First-principles data

Formula & Space group & Case & Theory & Calculated minimum vertical band gap [eV] \\
\hline
sodium platinum iodide Na$_{2}$PtI$_{6}$ & R$\bar{3}$ & uniaxial [11$\bar{2}$0] strain of +3%, laterally clamped & r2SCAN & 1.503 \\